Computed values

An O atom (of a hydroxyl; neighbours Zn at 1.94 Å (which has 3 O), Zn at 2.01 Å (4 O), Zn at 2.15 Å (4 O); H at 0.994 Å; 0.99 Å from the defect) at interstitial H (charge +1; as a hydroxyl; nearest metals Zn at 2.4 Å, Zn at 2.5 Å, Zn at 2.5 Å, Zn at 2.6 Å and Ga at 2.8 Å) in a-InGaZnO (In:Ga:Zn = 1:3:6) was studied in r2SCAN with half a core hole (remark: such values missed their lab check; a learned potential made the glass), where its ΔE_onset (O K-edge XAS, relative to the same atom without the defect) equals 2.20 eV and its shift of the intensity-weighted mean energy of the O K-edge absorption vs. the same atom with the defect absent equals 1.48 eV. Within r2SCAN with half a core hole, an O atom (neighbours In at 2.04 Å (which has 5 O), In at 2.07 Å (5 O), In at 2.16 Å (5 O); 2.89 Å from the defect) at an O vacancy (charge 0; the missing O was bonded to 4 In; nearest metals In at 1.6 Å, In at 2.1 Å, In at 2.1 Å and In at 2.7 Å) in amorphous In2O3 (remark: such values missed their lab check; a learned potential made the glass; it may ionize in a larger cell) is found to have a ΔE_onset (O K-edge XAS, relative to the same atom without the defect) of -0.28 eV and a shift of the intensity-weighted mean energy of the O K-edge absorption vs. the same atom with the defect absent of -0.04 eV. An O atom (neighbours Ga at 1.91 Å (which has 4 O), In at 2.21 Å (4 O), In at 2.33 Å (6 O), In at 2.42 Å (6 O); 1.95 Å from the defect) at an O vacancy (charge +2; the missing O was bonded to 3 In and 1 Zn; nearest metals In at 2.2 Å, Zn at 2.3 Å, In at 2.4 Å, In at 2.6 Å and Ga at 3.1 Å) in am-InGaZnO4 was studied in r2SCAN with a full core hole (remark: such values missed their lab check; a learned potential made the glass), where its ΔE_onset (O K-edge XAS, relative to the same atom without the defect) equals -0.01 eV and its shift of the intensity-weighted mean energy of the O K-edge absorption vs. the same atom with the defect absent equals -0.38 eV. An O atom (neighbours Ga at 1.87 Å (which has 4 O), In at 2.09 Å (5 O), In at 2.10 Å (4 O); 2.35 Å from the defect) at an O vacancy (charge 0; the missing O was bonded to 3 In; nearest metals In at 1.7 Å, In at 2.1 Å, In at 2.1 Å, In at 3.1 Å and In at 3.6 Å) in amorphous In-Ga-Zn oxide (In:Ga:Zn = 10:1:1) was studied in r2SCAN with half a core hole (remark: such values missed their lab check; a learned potential made the glass), where its ΔE_onset (O K-edge XAS, relative to the same atom without the defect) equals -0.66 eV and its shift of the intensity-weighted mean energy of the O K-edge absorption vs. the same atom with the defect absent equals -0.10 eV. Within LAK with a full core hole on r2SCAN geometries, an O atom (neighbours Zn at 1.96 Å (which has 4 O), In at 2.08 Å (5 O), In at 2.09 Å (6 O); 3.01 Å from the defect) at an O vacancy (charge 0; the missing O was bonded to 1 In and 2 Ga; nearest metals Ga at 1.6 Å, Ga at 1.6 Å, In at 2.7 Å, Ga at 3.2 Å and Zn at 3.3 Å) in a-InGaZnO (In:Ga:Zn = 2:1:2) (remark: such values missed their lab check; a learned potential made the glass) is found to have a ΔE_onset (O K-edge XAS, relative to the same atom without the defect) of -0.15 eV and a shift of the intensity-weighted mean energy of the O K-edge absorption vs. the same atom with the defect absent of 0.08 eV. An O atom (of a hydroxyl; neighbours Zn at 1.98 Å (which has 5 O), In at 2.06 Å (5 O); H at 0.985 Å; 0.98 Å from the defect) at interstitial H (charge +1; as a hydroxyl; nearest metals Zn at 2.5 Å, In at 2.5 Å, In at 2.6 Å, Ga at 2.7 Å and In at 3.1 Å) in a-InGaZnO (In:Ga:Zn = 2:1:1) was studied in r2SCAN with half a core hole (remark: such values missed their lab check; a learned potential made the glass), where its ΔE_onset (O K-edge XAS, relative to the same atom without the defect) equals 1.85 eV and its shift of the intensity-weighted mean energy of the O K-edge absorption vs. the same atom with the defect absent equals 1.61 eV. An O atom (neighbours Ga at 1.84 Å (which has 4 O), In at 2.11 Å (5 O), In at 2.21 Å (6 O); 2.57 Å from the defect) at an O vacancy (charge 0; the missing O was bonded to 2 In and 2 Ga; nearest metals Ga at 1.8 Å, In at 1.9 Å, Ga at 2.2 Å, In at 2.7 Å and Ga at 3.3 Å) in amorphous In-Ga mixed oxide with a molar In-to-Ga ratio of 3:1 was studied in LAK with a full core hole on r2SCAN geometries (remark: such values missed their lab check; a learned potential made the glass; it may ionize in a larger cell), where its ΔE_onset (O K-edge XAS, relative to the same atom without the defect) equals 0.03 eV and its shift of the intensity-weighted mean energy of the O K-edge absorption vs. the same atom with the defect absent equals 0.05 eV. Within r2SCAN with half a core hole, an O atom (of a hydroxyl; neighbours Zn at 1.97 Å (which has 4 O), In at 2.13 Å (6 O); H at 0.986 Å; 0.99 Å from the defect) at interstitial H (charge +1; as a hydroxyl; nearest metals Zn at 2.6 Å, In at 2.6 Å, In at 2.8 Å, Zn at 2.8 Å and Ga at 3.0 Å) in a-InGaZnO (In:Ga:Zn = 1:1:2) (remark: such values missed their lab check; a learned potential made the glass) is found to have a ΔE_onset (O K-edge XAS, relative to the same atom without the defect) of 1.71 eV and a shift of the intensity-weighted mean energy of the O K-edge absorption vs. the same atom with the defect absent of 1.77 eV. Within r2SCAN with a full core hole, an O atom (neighbours Zn at 1.96 Å (which has 4 O), In at 2.03 Å (5 O), In at 2.13 Å (5 O); 2.53 Å from the defect) at an O vacancy (charge +2; the missing O was bonded to 4 In; nearest metals In at 2.1 Å, In at 2.3 Å, In at 2.6 Å, In at 2.7 Å and Zn at 3.0 Å) in amorphous In-Zn oxide (In:Zn = 1:1) (remark: such values missed their lab check; a learned potential made the glass; includes a lasting rearrangement of the glass) is found to have a ΔE_onset (O K-edge XAS, relative to the same atom without the defect) of -0.78 eV and a shift of the intensity-weighted mean energy of the O K-edge absorption vs. the same atom with the defect absent of -0.11 eV. Within r2SCAN with a full core hole, an O atom (neighbours Zn at 1.92 Å (which has 4 O), Ga at 1.94 Å (5 O), In at 2.19 Å (5 O), In at 2.35 Å (6 O); 3.21 Å from the defect) at an O vacancy (charge +2; the missing O was bonded to 1 Ga and 2 Zn; nearest metals Zn at 2.4 Å, Ga at 2.5 Å, Zn at 2.7 Å, Zn at 3.0 Å and Zn at 3.4 Å) in a-InGaZnO (In:Ga:Zn = 5:1:3) (remark: such values missed their lab check; a learned potential made the glass; includes a lasting rearrangement of the glass) is found to have a ΔE_onset (O K-edge XAS, relative to the same atom without the defect) of -0.51 eV and a shift of the intensity-weighted mean energy of the O K-edge absorption vs. the same atom with the defect absent of 0.35 eV. An O atom (of a hydroxyl; neighbours Zn at 1.94 Å (which has 4 O), In at 2.13 Å (6 O), In at 2.31 Å (5 O); H at 1.046 Å; 1.05 Å from the defect) at interstitial H (charge +1; as a hydroxyl; nearest metals Zn at 2.3 Å, Zn at 2.4 Å, In at 2.6 Å, In at 2.6 Å and In at 2.8 Å) in amorphous In-Ga-Zn oxide (In:Ga:Zn = 3:1:2) was studied in r2SCAN with a full core hole (remark: such values missed their lab check; a learned potential made the glass), where its ΔE_onset (O K-edge XAS, relative to the same atom without the defect) equals 2.04 eV and its shift of the intensity-weighted mean energy of the O K-edge absorption vs. the same atom with the defect absent equals 1.18 eV. Within r2SCAN with a full core hole, an O atom (of a hydroxyl; neighbours Zn at 1.94 Å (which has 4 O), Zn at 1.98 Å (4 O), Zn at 2.16 Å (4 O); H at 0.998 Å; 1.0 Å from the defect) at interstitial H (charge +1; as a hydroxyl; nearest metals Zn at 2.2 Å, Zn at 2.4 Å, Ga at 2.4 Å, Zn at 2.5 Å and Zn at 2.5 Å) in a-InGaZnO (In:Ga:Zn = 1:3:2) (remark: such values missed their lab check; a learned potential made the glass) is found to have a ΔE_onset (O K-edge XAS, relative to the same atom without the defect) of 1.48 eV and a shift of the intensity-weighted mean energy of the O K-edge absorption vs. the same atom with the defect absent of 0.82 eV. Within r2SCAN with half a core hole, an O atom (neighbours Zn at 1.95 Å (which has 4 O), Zn at 2.03 Å (4 O), Zn at 2.10 Å (4 O), In at 2.12 Å (4 O); 2.12 Å from the defect) at an O vacancy (charge +2; the missing O was bonded to 2 In and 2 Zn; nearest metals Zn at 2.0 Å, Zn at 2.4 Å, In at 2.4 Å, In at 2.7 Å and Zn at 3.0 Å) in a-InGaZnO (In:Ga:Zn = 5:1:6) (remark: such values missed their lab check; a learned potential made the glass) is found to have a ΔE_onset (O K-edge XAS, relative to the same atom without the defect) of -0.19 eV and a shift of the intensity-weighted mean energy of the O K-edge absorption vs. the same atom with the defect absent of -0.13 eV. An O atom (neighbours Zn at 1.92 Å (which has 4 O), Zn at 1.94 Å (4 O), Zn at 1.96 Å (4 O), In at 2.17 Å (6 O); 2.98 Å from the defect) at an O vacancy (charge 0; the missing O was bonded to 2 In and 2 Zn; nearest metals In at 1.7 Å, Zn at 2.1 Å, In at 2.2 Å, Zn at 2.6 Å and Ga at 3.2 Å) in amorphous In-Ga-Zn oxide (In:Ga:Zn = 3:1:1) was studied in r2SCAN with a full core hole (remark: such values missed their lab check; a learned potential made the glass), where its ΔE_onset (O K-edge XAS, relative to the same atom without the defect) equals -0.08 eV and its shift of the intensity-weighted mean energy of the O K-edge absorption vs. the same atom with the defect absent equals 0.06 eV. The O atom (of those within 4 Å) whose 1s level changes most at an O vacancy (charge 0) in a-InGaZnO (In:Ga:Zn = 1:2:1) was studied in LAK with a full core hole on r2SCAN geometries (remark: such values missed their lab check; a learned potential made the glass; some sites include a lasting rearrangement of the glass), where its mean change in the oxygen K-edge X-ray absorption onset energy of the same atom on introducing the defect (16 sites) equals -0.24 eV, its O K-edge XANES onset shift vs. the same atom without the defect (min of 16 sites) equals -0.86 eV, its change in onset energy of an atom's O K-edge absorption on introducing the defect, highest of 16 sites equals 0.24 eV, its 1σ scatter of the energy shift of the O K-edge XAS onset over 16 sites equals 0.30 eV, its mean change in the oxygen K-edge X-ray absorption onset energy of the same atom on introducing the defect (4 sites coordinated to 2 Ga and 1 Zn) equals -0.13 eV and its shift of the onset of the O K-edge absorption (relative to the same atom without the defect, mean over the 4 sites where it's bonded to 1 In, 1 Ga and 1 Zn) equals -0.44 eV. The O atom (of those within 4 Å) whose 1s level changes most at an O vacancy (charge +2) in amorphous In-Zn oxide (In:Zn = 1:3) was studied in r2SCAN with half a core hole (remark: such values missed their lab check; a learned potential made the glass; some sites include a lasting rearrangement of the glass), where its mean change in the oxygen K-edge X-ray absorption onset energy of the same atom on introducing the defect (4 sites coordinated to 2 In and 2 Zn) equals -0.24 eV, its mean change in the oxygen K-edge X-ray absorption onset energy of the same atom on introducing the defect (6 sites coordinated to 1 In and 3 Zn) equals 0.10 eV, its shift of the onset of the O K-edge absorption (relative to the same atom without the defect, mean over the 3 sites where it's bonded to 4 Zn) equals -0.50 eV, its O K-edge absorption centroid shift relative to the same atom without the defect, averaged over 16 sites equals -0.12 eV, its lowest value over 16 sites of the oxygen K-edge X-ray absorption centroid shift, referenced to the same atom without the defect equals -0.42 eV and its shift in the centre of gravity of the O K-edge absorption with respect to the same atom in the absence of the defect, maximum across 16 sites equals 0.27 eV. Within r2SCAN with half a core hole, an O atom (neighbours Zn at 2.02 Å (which has 4 O), Zn at 2.05 Å (4 O), Zn at 2.11 Å (4 O), In at 2.13 Å (5 O); 2.62 Å from the defect) at an O vacancy (charge 0; the missing O was bonded to 2 In, 1 Ga and 1 Zn; nearest metals In at 1.7 Å, Zn at 1.9 Å, In at 2.5 Å, Ga at 2.6 Å and Zn at 3.5 Å) in a-InGaZnO (In:Ga:Zn = 4:2:3) (remark: such values missed their lab check; a learned potential made the glass; it may ionize in a larger cell) is found to have a ΔE_onset (O K-edge XAS, relative to the same atom without the defect) of -0.31 eV and a shift of the intensity-weighted mean energy of the O K-edge absorption vs. the same atom with the defect absent of -0.39 eV.